{"compound": "Co3RuAg6Cu6", "space_group": "Pm", "system": "+1% uniaxial strain along [100]", "method": "PET-OMat-S (machine-learned potential)", "strain-induced change in total energy [meV per atom]": 0.504, "uniaxial stress σ (positive in tension) [GPa]": 1.152}
{"compound": "pyrochlore Y₂V₂O₇", "system": "+2.25% biaxial (111) strain at constant perpendicular cell length", "method": "SevenNet-0 (machine-learned potential)", "strain-induced change in total energy [meV per atom]": 13.76, "mean in-plane normal stress in the tension-positive convention [GPa]": 7.782}
{"compound": "AgCu4NiSn2", "space_group": "Pmm2", "system": "-3% uniaxial strain along [010], other dimensions held", "method": "MACE-MPA-0 (machine-learned potential)", "strain-induced change in total energy [meV per atom]": 6.044, "uniaxial stress σ (positive in tension) [GPa]": -4.638}
{"compound": "K₂CdSiTe₄", "space_group": "I4̄2m, tetragonal", "system": "biaxial ε∥ = +1%, (110) plane", "method": "r2SCAN meta-GGA", "strain-induced change in total energy [meV per atom]": 0.951, "mean in-plane normal stress in the tension-positive convention [GPa]": 0.446}
{"compound": "antiperovskite Ba₃SnO", "space_group": "Pm3̄m, cubic", "system": "uniaxial [001] strain of -1.5%", "method": "MACE-MPA-0 (machine-learned potential)", "strain-induced change in total energy [meV per atom]": 1.529, "uniaxial stress σ (positive in tension) [GPa]": -1.003}
{"compound": "Cu₂SiSe₃", "space_group": "Cc, monoclinic", "system": "biaxial ε∥ = +2.25%, (010) plane", "method": "MACE-MPA-0+D3(BJ) (machine-learned potential)", "strain-induced change in total energy [meV per atom]": 6.870, "mean in-plane normal stress in the tension-positive convention [GPa]": 2.389}
{"compound": "SeO₂", "space_group": "Pmc2₁, orthorhombic", "system": "biaxial ε∥ = -1.5%, (100) plane", "method": "MACE-MPA-0+D3(BJ) (machine-learned potential)", "strain-induced change in total energy [meV per atom]": 1.023, "mean in-plane normal stress in the tension-positive convention [GPa]": -0.780}
{"compound": "HRhS₂", "space_group": "Pmn2₁, orthorhombic", "system": "biaxial ε∥ = +0.8%, (010) plane", "method": "r2SCAN+D3(BJ)", "strain-induced change in total energy [meV per atom]": 1.114, "mean in-plane normal stress in the tension-positive convention [GPa]": 1.470}
{"compound": "Hf₃SnSe₇Te", "space_group": "P3m1, trigonal", "system": "+2.4% biaxial (0001) strain at constant perpendicular cell length", "method": "rev-vdW-DF2", "strain-induced change in total energy [meV per atom]": 10.89, "mean in-plane normal stress in the tension-positive convention [GPa]": 2.774}
{"compound": "TaMoCo₄Al₂", "space_group": "P4/mmm, tetragonal", "system": "+1.5% biaxial (001) strain at constant perpendicular cell length", "method": "GGA-PBEsol", "remark": "doubtful", "strain-induced change in total energy [meV per atom]": 7.673}
{"compound": "W₃Co₂Al₃", "space_group": "P6̄2m, hexagonal", "system": "biaxial ε∥ = -1.2%, (112̄0) plane", "method": "MACE-MPA-0 (machine-learned potential)", "strain-induced change in total energy [meV per atom]": 2.561, "mean in-plane normal stress in the tension-positive convention [GPa]": -2.341}
{"compound": "monoclinic SrAl₂O₄", "system": "biaxial ε∥ = -1.5%, (010) plane", "method": "PET-OMat-S (machine-learned potential)", "strain-induced change in total energy [meV per atom]": 2.996, "mean in-plane normal stress in the tension-positive convention [GPa]": -2.279}
{"compound": "Sc₃CoRh₂Pt₆", "space_group": "C2/m, monoclinic", "system": "biaxial ε∥ = -3.6%, (001) plane", "method": "PET-OMat-S (machine-learned potential)", "strain-induced change in total energy [meV per atom]": 54.76, "mean in-plane normal stress in the tension-positive convention [GPa]": -17.25}
{"compound": "ordered Ge₂.₅Si₁.₅C₃", "space_group": "Cm, monoclinic", "system": "+2% biaxial (001) strain at constant perpendicular cell length", "method": "r2SCAN meta-GGA", "remark": "doubtful: two programs disagree under PBEsol", "strain-induced change in total energy [meV per atom]": 11.17}
{"compound": "Li9BiSb2", "space_group": "Immm", "system": "+0.75% biaxial strain in the (001) plane", "method": "SevenNet-l3i5 (machine-learned potential)", "strain-induced change in total energy [meV per atom]": 0.467, "mean in-plane normal stress in the tension-positive convention [GPa]": 0.544}
{"compound": "KNp₂Te₆", "space_group": "Immm, orthorhombic", "system": "biaxial ε∥ = +1%, (001) plane", "method": "MACE-MPA-0 (machine-learned potential)", "strain-induced change in total energy [meV per atom]": 1.320, "mean in-plane normal stress in the tension-positive convention [GPa]": 0.611}
{"compound": "KNaZn3O4", "space_group": "Cm", "system": "+0.75% biaxial strain in the (001) plane", "method": "GGA-PBEsol", "strain-induced change in total energy [meV per atom]": 0.397, "mean in-plane normal stress in the tension-positive convention [GPa]": 0.716}
{"compound": "Li₅NBr₂", "space_group": "Immm, orthorhombic", "system": "biaxial ε∥ = +1.5%, (001) plane", "method": "MACE-MPA-0 (machine-learned potential)", "strain-induced change in total energy [meV per atom]": 1.531, "mean in-plane normal stress in the tension-positive convention [GPa]": 0.928}
{"compound": "ordered CuGa₀.₅Al₀.₅O₂", "space_group": "P3̄m1, trigonal", "system": "biaxial ε∥ = +1.6%, (0001) plane", "method": "DFT-LDA", "strain-induced change in total energy [meV per atom]": 5.086, "mean in-plane normal stress in the tension-positive convention [GPa]": 4.871}
{"compound": "CuBC₄N₄", "space_group": "P4̄3m, cubic", "system": "biaxial ε∥ = -1%, (110) plane", "method": "r2SCAN meta-GGA", "strain-induced change in total energy [meV per atom]": 0.526, "mean in-plane normal stress in the tension-positive convention [GPa]": -0.423}
{"compound": "TiRuSi", "space_group": "Pnma, orthorhombic", "system": "uniaxial [010] strain of -2%", "method": "HSE06 hybrid DFT", "strain-induced change in total energy [meV per atom]": 3.580, "uniaxial stress σ (positive in tension) [GPa]": -3.780}
{"compound": "SiSe₂", "space_group": "P3̄m1, trigonal", "system": "uniaxial [112̄0] strain of -3%", "method": "rev-vdW-DF2", "strain-induced change in total energy [meV per atom]": 9.825, "uniaxial stress σ (positive in tension) [GPa]": -4.952}
{"compound": "SrGa₂", "space_group": "P6/mmm, hexagonal", "system": "uniaxial [11̄00] strain of +3%", "method": "LAK", "remark": "doubtful", "strain-induced change in total energy [meV per atom]": 8.569}
{"compound": "TiVN₂", "space_group": "R3̄m, rhombohedral", "system": "uniaxial [112̄0] strain of -1.2%", "method": "PET-OMAD-S (machine-learned potential)", "strain-induced change in total energy [meV per atom]": 1.347, "uniaxial stress σ (positive in tension) [GPa]": -4.181}